Computed values

HfTiC2 in P4/mmm / DFT (r2SCAN) / lattice parameter a: 3.187 angstrom / cell length c: 4.492 angstrom
WV3O8 in Pmm2 / DFT (r2SCAN) / lattice parameter a: 3.893 angstrom / length of lattice vector b: 6.049 angstrom / cell length c: 8.530 angstrom